{"compound": "gas-phase protolysis MoCp2Cl2 + HI → MoCp2ClI + HCl", "method": "ωB97M-V//ωB97X-D3(BJ)", "remark": "spin-contaminated", "κ_Eck at 100 °C for the highest-lying TS": 1, "κ_Eck at 200 °C for the highest-lying TS": 1, "κ_Eck at 300 °C for the highest-lying TS": 1, "κ_Eck at 400 °C for the highest-lying TS": 1}
{"compound": "MoCl₄ adsorbed on the Mo(110) surface precovered with 10.7 × 10^14 CO/cm²", "system": "A = 1.12 nm²", "method": "optB88-vdW//rev-vdW-DF2", "remark": "the same calculation in rev-vdW-DF2 missed its lab check on clean surfaces; it may split as it lands; a ligand has nearly left the adsorbed molecule; an adsorbed state may be short-lived; it binds differently on the clean surface", "shift in adsorption energy vs. the clean surface (positive if weaker) [eV]": 4.46}